| Formula | Symmetry | System | Theory | Remark | Result |
|---|---|---|---|---|---|
| amorphous Al2O3 on amorphous InGaZnO4 | - | Al atom (bonded to 4 O at 1.75 to 1.84 Å; 2.3 Å from the defect's centre; 0.7 Å into the amorphous Al2O3 from the interface) at an O vacancy (charge 0; 0.4 Å into the amorphous Al2O3 from the interface) in a stack | r2SCAN ΔSCF on HSE06 geometries | atoms' shifts narrowly missed their lab check; one small model of the interface; includes a wider rearrangement of the stack; the frozen core made Al's shifts 12% off in test molecules | Al 2p CLS vs. the same atom with the defect absent -0.25 eV |
| adsorbate-free (111) surface of CoSi<sub>2</sub> with Si/Co/Si as its top three atomic layers | - | C atom (bonded to 3 H and Si; one of 3 alike) of intact adsorbed SiMe3(OMe), coverage 0.91 per nm² | PBEsol ΔSCF on r2SCAN+rVV10 geometries | its lab check passed, but had no case like this; the hole is probably overscreened in this small cell | C 1s binding energy (referenced to the Fermi level, calibrated to one measured line) 284.45 eV |
| surface-bound OH on the (111) facet of iridium | - | 1.03 nm² cell | rev-vdW-DF2 | at best metastable in rev-vdW-DF2; lies above a mixture of thinner and denser layers in rev-vdW-DF2 | adlayer formation energy per adsorbate at 3.9/nm², with gaseous H<sub>2</sub>O and H<sub>2</sub> as reference states 0.01 eV; adlayer formation energy per adsorbate at 9.7/nm², with gaseous H<sub>2</sub>O and H<sub>2</sub> as reference states -0.02 eV |
| α-Al<sub>2</sub>O<sub>3</sub> | R-3c | zirconium at the aluminum position, charge -1, spin 1, about C3 symmetry, nucleus: Al with 6 O at 1.84 to 1.97 Å, 4.76 Å from the atom with the most spin, mean of 3 alike | PBEsol on HSE06 geometries | - | spin-up minus spin-down electron count in the atom's Voronoi cell 0.003 electrons |
| amorphous mixed oxide of indium, gallium and zinc in the atomic proportions 5:1:3 | - | O atom (bonded to 3 In; 3.00 Å from the defect) (the higher in coupling of 2 such) at an O vacancy (charge 0; the missing O was bonded to 3 In and 1 Zn; nearest metals Zn at 1.6 Å, In at 2.0 Å, In at 2.2 Å, In at 2.4 Å and In at 3.6 Å) | HSE06 on r2SCAN geometries | such values missed their lab check; a learned potential made the glass; it may ionize in a larger cell | ¹⁷O C_Q 4.89 MHz |
| CHNH<sub>2</sub> dissociation into NH<sub>2</sub> and CH on the Si-terminated (011) surface of MnP-type RhSi (lattice axes b < a < c) | - | - | harmonic transition-state theory on rev-vdW-DF2 | this method missed its lab check on barriers | log10 k<sub>fwd</sub> (s⁻¹) at 200 °C 3.5; log10 k<sub>fwd</sub> (s⁻¹) at 300 °C 5.0; log10 k<sub>fwd</sub> (s⁻¹) at 400 °C 6.1; log10 of the reverse rate constant in s⁻¹ at 300 °C, per site at unit coverages 3.5 |
| N-doped (11-24)[1-100] symmetric tilt grain boundary in hcp Ru | - | interstitial, 3.1 solute atoms per nm² | r2SCAN meta-GGA | - | minimum N-Ru internuclear distance 1.90 Å; net atomic charge of the N solute from Bader analysis -1.01 e; normal expansion relative to the clean grain boundary 0.13 Å |
| clean TiN(100) surface | - | C atom (in C4F5; bonded to C and 2 F; one of 2 alike) of reacted hexafluorobutadiene (split into C4F5 (on Ti) and F (on Ti)), coverage 0.86 per nm² | RPBE ΔSCF on r2SCAN+rVV10 geometries | its lab check passed, but had no case like this; other products may be lower | C 1s binding energy (referenced to the Fermi level, calibrated to one measured line) 288.13 eV |
| gas-phase reaction HfEt2 → HfEt + Et | - | - | a collision-limit estimate on r2SCAN-D4//PBE0-D3(BJ) | not checked against measurements | log10 of the upper-bound first-order rate constant (s⁻¹) in the high-pressure limit at 200 °C -10.8; log10 of the upper-bound first-order rate constant (s⁻¹) in the high-pressure limit at 300 °C -5.6; log10 of the upper-bound first-order rate constant (s⁻¹) in the high-pressure limit at 400 °C -1.9 |
| amorphous mixed oxide of indium, gallium and zinc in the atomic proportions 1:3:6 | - | metal with a share of the trapped electrons at an O vacancy holding one H (charge -1; with two electrons trapped on metals) | r2SCAN ΔSCF | not checked against measurements; a learned potential made the glass; most sites may ionize in a larger cell; some sites include a lasting rearrangement of the glass; most sites are probably less stable than at charge +1 | Zn 2p binding energy shift scatter (1σ, 9 sites where the selected atom is Zn) 0.32 eV |
| InGaZnO<sub>4</sub> | P2/m | oxygen vacancy complexed with aluminum at the gallium position, Ga and Zn ordered in rows, charge +2, C1 symmetry, local vibrational mode: the 2nd highest of 4 | HSE06 at r2SCAN's lattice | its lab check passed, but had no case like this; the structure may be metastable in r2SCAN | ω<sub>harm</sub> 778 cm-1 |
| Heusler ScPd<sub>2</sub>Sn | - | - | r2SCAN + Boltzmann transport with electron-phonon scattering | this method missed its lab check on Hall coefficients for a constant mean free path | low-field ordinary Hall constant at 295 K (positive if hole-like) 8.73 ×10⁻¹⁰ m³/C; μ<sub>Hall</sub> (T = 295 K, e-ph scattering only) 19 cm² V⁻¹ s⁻¹ |